ScZrPd₂Zn₂ (space group No. 164); r²SCAN; width of hyperbolic range: 0.00 eV; mean interband ε2 from 800 to 2500 nm: 44